cubic K2Te (111)/rhombohedral Al2O3 (0001) interface; r2SCAN+rVV10 with HSE06 band edges; band offset VBM(film) − VBM(substrate) 2.74 eV; band offset CBM(film) − CBM(substrate) -2.68 eV
F-43m CdTe(110) on F-43m YPtSb(110); r2SCAN+rVV10 with HSE06 band edges; band offset VBM(film) − VBM(substrate) -1.57 eV; band offset CBM(film) − CBM(substrate) -0.921 eV